| Crystal | Case | Functional | ¹⁴N isotropic hyperfine coupling constant [MHz] | ¹⁴N dipolar HFCC A_dip (A∥ = A_iso + 2A_dip) [MHz] | ¹⁴N NQCC [MHz] | EFG asymmetry (Vxx − Vyy)/Vzz | Integrated spin magnetization in the atom's Voronoi volume [electrons] | Integrated s spin density inside the atomic PAW sphere [electrons] |
|---|---|---|---|---|---|---|---|---|
| AlN | Zr_Al-V_N associate, charge +1, spin 1/2, about Cs symmetry, nucleus: N with 4 Al at 1.90 to 1.96 Å and 1 Zr at 2.79 Å, 2.79 Å from the atom with the most spin | hybrid DFT (HSE06) | 17.1 | 2.22 | 0.68 | 0.16 | 0.051 | 0.006 |